DFT results

At the DFT-PBEsol level, La/V-codoped HfO2 in the antipolar Pbca phase, 3.12 cation% La and 3.12 cation% V (zero pressure, one Hf30LaVO64 SQS) (remark: not checked against measurements) shows a calculated band gap (counting any defect levels) of 1.67 eV.

At the HSE06 on r2SCAN+rVV10 geometries level, Sr/Hf co-substituted AlN in the layered hexagonal phase, kept flat, with cation-site fractions of 4.17% and 4.17%, respectively (zero pressure, one Al44Sr2Hf2N48 SQS) (remark: this method missed its lab check) shows a calculated band gap (counting any defect levels) of 3.86 eV.